1. CaBiSe2Br in C2/m, +1.5% biaxial strain in the (001) plane, other dimensions held: r²SCAN conduction-band effective mass 0.32 m0
2. ordered MgGeS1.5Se0.5 in C2/m, #12: PBEsol average volume per atom 19.0 Å^3/atom
3. ZnInGeAs3 in Cm, #8, +3% biaxial strain in the (001) plane: r²SCAN average volume per atom 25.4 Å^3/atom
4. SrIrCo in Imma: SevenNet-0 (machine-learned potential) isotropic shear modulus μ (Hill approximation) 11.86 GPa, E_Hill 33.91 GPa, VRH Poisson's ratio 0.430, speed of sound (longitudinal, polycrystalline) 3.062 km s⁻¹, aggregate shear-wave velocity VS 1.075 km s⁻¹, Debye temperature from elastic constants 138.1 K